Simulation summary

Q: What does DFT-LDA give for the I_{S} defect (site 1 of 5) in ordered Mg₀.₂Zn₀.₈S [No. 160] (I doping level: 20%)?
A: The unit-cell parameter a is 3.824 Å, the unit cell dimension c is 50.77 Å, the average distance from the impurity site to the 4 nearest atoms is 2.829 Å and the relative change in volume per atom is 11.17 %.